Within DD-RSH-CAM, a Nb_Si center in β-silicon nitride in P63/m (remark: this charge state isn't settled) is found to have a minimum Nb–N interatomic distance in charge state -2 of 2.00 Å, an off-center displacement of Nb (charge state -2) of 0.42 Å, a minimum Nb–N interatomic distance in charge state -4 of 1.78 Å, an off-center displacement of Nb (charge state -4) of 0.79 Å, a minimum Nb–N interatomic distance in charge state -5 of 1.83 Å and an off-center displacement of Nb (charge state -5) of 0.65 Å.
Within DD-RSH-CAM, a Nb_B center in h-boron nitride is found to have a minimum Nb–N interatomic distance in charge state -1 of 1.98 Å, an off-center displacement of Nb (charge state -1) of 1.28 Å, a minimum Nb–N interatomic distance in charge state -2 of 2.03 Å and an off-center displacement of Nb (charge state -2) of 1.39 Å.